DFT results

crystal	case	method	remark	maximum energy along the proposed reaction path, relative to the gas-phase reactant [eV]
reaction RuO2* → RuO* + O* on Al-terminated RuAl(100) precovered with 20.5 O per nm²	1.07 nm² surface supercell	rev-vdW-DF2	this method missed its lab check on clean surfaces' barriers; the layer has a lower arrangement that the search missed; the surface itself rearranges; the layer rearranges into a higher form than its reference, and a lower one may exist; may include a further rebuilding of the surface; no saddle, and the path may rise further	0.32